Calculated properties

r²SCAN predicts that CuAgZnBr4 in No. 1 (P1 order with 50% unlike pairs) has an energy relative to the P222 ordering of 15.50 meV/atom.